Ag2Ga2GeO6 (C2/m); r2SCAN; bulk over shear modulus 3.35; longitudinal sound speed 5.27 km/s; transverse sound speed 2.44 km/s; mean sound speed 2.74 km/s; Debye temperature 351 K; minimum lattice thermal conductivity 1.0 W/(m K)